Simulation summary

With TM, we obtain for a neutral Sn monovacancy (VSn) in LiScPdSn (F-43m) (vs. pure elements, 32 atoms/cell) (remark: doubtful: it includes the strain energy of another functional's geometry) a formation energy of 4.38 eV.